DFT results

## clean c-TaN(100) with a distorted structure, surface Ta atom (bonded to 5 N, and to Cl of the adsorbate; 0.7 Å below the adsorbate-free surface's top heavy atom; one of 2 alike) beside intact adsorbed MoCl5, at a coverage of 0.65/nm²
r2SCAN on r2SCAN+rVV10 geometries results
remark: the thin slab distorts; the surface is metastable, as it has a lower form; may be in another magnetic state
initial-state Bader charge of Ta (no core hole): 1.97 e
q<sub>Bader</sub>(Ta) with the core hole (hole charge included): 1.47 e